compound & space group & system & theory & remark & result \\
\hline
Rh2Ni5Al7 & P2/m & neutral Ni-on-Al antisite (site 4 of 4), 28-atom cell & HSE06 & - & N(E) within ~0.4 eV of E$_F$ 0.333 states/eV per atom \\
Nb$_2$S & C2/m, #12 & sulfur-site selenium (SeS) (site 1 of 2), substitution level 1/12 & r2SCAN+SOC & - & N(E) within ~0.4 eV of E$_F$ 0.539 states/eV per atom \\
Hf$_5$Si$_4$ & P4$_1$2$_1$2, #92 & hafnium-site zirconium (ZrHf) (6-fold site), substitution level 1/20 & r2SCAN+SOC & - & N(E) within ~0.4 eV of E$_F$ 0.485 states/eV per atom \\
YSc$_2$ZrSb$_2$ & I4mm, #107 & neutral antimony monovacancy (VSb) (next to 4 Sc, 4 Y and 1 Zr), calculated in a cell of 30 atoms & WC & - & N(E) within ~0.4 eV of E$_F$ 1.145 states/eV per atom \\
TiMo$_3$Se$_8$ & P-6m2, #187 & neutral hydrogen interstitial (H$_{i}$), calculated in a cell of 36 atoms & GFN1-xTB (tight binding) & doubtful: it relaxed to a cell whose proportions differ from the given one's by over 8% & N(E) within ~0.4 eV of E$_F$ 0.493 states/eV per atom \\
WRuCu$_2$ & P4/mmm, #123 & - & LDA & - & N(E) within ~0.4 eV of E$_F$ 0.723 states/eV per atom \\
YCu$_2$As$_2$ & P-3m1, #164 & neutral arsenic monovacancy (VAs), calculated in a cell of 30 atoms & rev-vdW-DF2 & - & N(E) within ~0.4 eV of E$_F$ 0.354 states/eV per atom \\
HfCu$_2$Al & P6$_3$/mmc, #194 & - & LDA & - & N(E) within ~0.4 eV of E$_F$ 0.359 states/eV per atom \\
HfNi$_2$Si$_2$ & I4/mmm, #139 & nickel-site gallium (GaNi), substitution level 1/10 & HSE06 & - & N(E) within ~0.4 eV of E$_F$ 0.286 states/eV per atom \\
A15 Nb3Ge & Pm-3n & - & AM05 & - & N(E) within ~0.4 eV of E$_F$ 1.116 states/eV per atom \\
La2Pd3AlSi4 & P-4m2 & neutral Si-on-Pd antisite (5-fold site), 30-atom cell & HSE06 & - & N(E) within ~0.4 eV of E$_F$ 0.250 states/eV per atom \\
IrNi3Si4 & R3 & - & mTASK & - & N(E) within ~0.4 eV of E$_F$ 0.229 states/eV per atom \\
Y$_3$O & P6$_3$22, #182 & neutral nitrogen interstitial (N$_{i}$), calculated in a cell of 24 atoms & r2SCAN+D3(BJ) & - & N(E) within ~0.4 eV of E$_F$ 1.045 states/eV per atom \\
Cu$_2$Si & P-62m, #189 & - & r2SCAN+D4 & - & N(E) within ~0.4 eV of E$_F$ 0.239 states/eV per atom \\
rutile VO2 & P42/mnm & - & r2SCAN-L & - & N(E) within ~0.4 eV of E$_F$ 0.510 states/eV per atom; spin polarisation in the vicinity of the Fermi level 96.59 %; highest spin magnetic moment among all atomic sites 1.077 μB \\
B2 IrAl & Pm-3m, #221 & iridium-site vanadium, substitution level 1/16 & PBEsol+SOC & - & N(E) within ~0.4 eV of E$_F$ 0.259 states/eV per atom; cell spin magnetic moment 2.96 μB; highest spin magnetic moment among all atomic sites 2.086 μB; max. abs. orbital moment on a single atom 0.014 μB \\
WAl5 & P6322 & - & MS2 & - & N(E) within ~0.4 eV of E$_F$ 0.191 states/eV per atom \\
MgSc2Si2 & P4/mbm & Y substituting for Sc, 1 in 12 & HSE06 & - & N(E) within ~0.4 eV of E$_F$ 0.272 states/eV per atom \\
Nb$_4$AlGeC$_2$ & P-6m2, #187 & neutral niobium on the germanium site (NbGe), calculated in a cell of 32 atoms & HSE06 & - & N(E) within ~0.4 eV of E$_F$ 0.312 states/eV per atom \\
Sc2GeSe4 & R3m & - & rVV10 & - & N(E) within ~0.4 eV of E$_F$ 0.188 states/eV per atom \\
Ca$_2$Mg$_5$As$_3$N$_2$ & I4/mmm, #139 & - & r²SCAN & - & N(E) within ~0.4 eV of E$_F$ 0.475 states/eV per atom \\
CaPdZn$_{11}$ & P-1, #2 & zinc-site silver (AgZn) (next to 1 Ca, 1 Pd and 12 Zn), substitution level 1/22 & r2SCAN-L & - & N(E) within ~0.4 eV of E$_F$ 0.333 states/eV per atom \\
Mg$_3$Ag$_4$Al & R-3m, #166 & neutral magnesium on the silver site (MgAg) (8-fold site), calculated in a cell of 32 atoms & HSE06 & - & N(E) within ~0.4 eV of E$_F$ 0.219 states/eV per atom \\
Pd$_2$CuIn$_4$ & R-3m, #166 & - & HSE06 & - & N(E) within ~0.4 eV of E$_F$ 0.371 states/eV per atom \\